GGA-PBEsol run on RuCo₂NiSi₈ (C2/m, monoclinic) finished: average DOS within approximately ±0.4 eV of the Fermi level = 0.361 states/eV per atom
LAK run on HfNb₂TiO₈ (Cmm2, orthorhombic) (remark: doubtful) finished: average DOS within approximately ±0.4 eV of the Fermi level = 0.351 states/eV per atom, spin polarization near EF = 90.03 %
LAK run on Ti₃CrMo₂N₆ (P-6, hexagonal) finished: average DOS within approximately ±0.4 eV of the Fermi level = 0.224 states/eV per atom, spin polarization near EF = 37.67 %, largest atomic spin magnetic moment = 1.689 μB
GGA-PBEsol run on Sn₃As₄ (P6₃/m, hexagonal) finished: average DOS within approximately ±0.4 eV of the Fermi level = 0.307 states/eV per atom
GGA-PBEsol run on MnFe₂ (C2/m, monoclinic), +1.5% (001) biaxial strain, out-of-plane dimension fixed finished: average DOS within approximately ±0.4 eV of the Fermi level = 1.171 states/eV per atom, largest atomic spin magnetic moment = 1.587 μB, mean in-plane stress σ∥ (positive = tensile) = 8.363 GPa
GGA-PBEsol run on Ta₂Mo₄CN₅ (P3m1, trigonal), -2% isotropic strain within the (0001) plane finished: average DOS within approximately ±0.4 eV of the Fermi level = 0.374 states/eV per atom
rev-vdW-DF2 run on NbW₂Mo₃S₆Se₆ (P-62m, hexagonal), uniaxial [0001] strain of -1.5% (remark: doubtful) finished: average DOS within approximately ±0.4 eV of the Fermi level = 0.193 states/eV per atom
revPBE run on Sc2Fe17C3 (R-3m), -1.2% uniaxial strain along [0001] finished: average DOS within approximately ±0.4 eV of the Fermi level = 1.042 states/eV per atom, spin polarization near EF = -6.18 %, largest atomic spin magnetic moment = 2.321 μB
r²SCAN run on PdNi₇Ge₄Si₄ (Pm, monoclinic), uniaxial [001] strain of -0.8% finished: average DOS within approximately ±0.4 eV of the Fermi level = 0.281 states/eV per atom, strain energy per atom = 0.315 meV per atom, tension-positive uniaxial stress = -1.014 GPa
rSCAN run on Mo₄AlC₃ (P6₃/mmc, hexagonal) finished: average DOS within approximately ±0.4 eV of the Fermi level = 0.627 states/eV per atom
r2SCAN+rVV10 run on La₂V₂O₉ (C2/m, monoclinic) finished: average DOS within approximately ±0.4 eV of the Fermi level = 0.083 states/eV per atom
optB86b-vdW run on La₂Ag₂ZnSn (Pc, monoclinic), with the lattice vectors of La₂Pd₂ZnSn finished: average DOS within approximately ±0.4 eV of the Fermi level = 0.712 states/eV per atom
GGA-PBEsol run on Li₃Ni₃AgO₈ (R-3m, rhombohedral), under 10 GPa finished: average DOS within approximately ±0.4 eV of the Fermi level = 0.523 states/eV per atom, spin polarization near EF = 50.19 %, largest atomic spin magnetic moment = 0.573 μB
r²SCAN run on ThGa (Pnma) finished: average DOS within approximately ±0.4 eV of the Fermi level = 0.825 states/eV per atom
LDA run on Hf₂ZrNbO₈ (Amm2, orthorhombic), [001], [010] shear strain component = +1.5% (remark: doubtful) finished: average DOS within approximately ±0.4 eV of the Fermi level = 0.313 states/eV per atom
rev-vdW-DF2 run on TaWSe₄ (P-3m1, trigonal), -0.5% isotropic strain within the (0001) plane finished: average DOS within approximately ±0.4 eV of the Fermi level = 0.370 states/eV per atom